1. Pd2Se3 in Cmcm, orthorhombic, 2D slab, 1 layer: PBEsol+DMFT largest local d moment surviving at long times in the paramagnet 0.000 μ_B, largest instantaneous d-electron local moment 0.809 μ_B
2. Fe3Co in Cmmm, orthorhombic, neutral missing iron atom (VFe) (site 1 of 3), 32-atom cell: r²SCAN+rVV10 density of states N(E) averaged over approximately E_F ± 0.4 eV 0.481 states/eV per atom, spin polarisation near the Fermi level -46.63 %, total spin moment m_s of the cell 76.35 μ_B, largest on-site spin moment 2.912 μ_B
3. VWPd4 in P4/mmm, tetragonal: N12 density of states N(E) averaged over approximately E_F ± 0.2 eV 0.908 states/eV per atom
4. monoclinic ZrO2 in P21/c, Mg substituting for Zr, 1 in 8: r²SCAN+D3(BJ) total spin moment m_s of the cell 2 μ_B, largest on-site spin moment 0.650 μ_B
5. CsK2At3 in P-3m1, trigonal: DFT (LDA) computed E_gap 2.76 eV
6. NiWO4(010) surface in P2_1/c, monoclinic, 7.0 Å film: BEEF-vdW ionization energy 7.16 eV
7. TaPd5Zn4 in P4/mmm, neutral Zn vacancy (site 1 of 2), 40-atom cell, from the pure elements: DFT-PBEsol ΔE_f 1.68 eV
8. ZrS in P4/nmm, P substituting for S, 1 in 16: vdW-DF-cx (remark: doubtful: it includes the strain energy of another functional's geometry) substitution energy 0.88 eV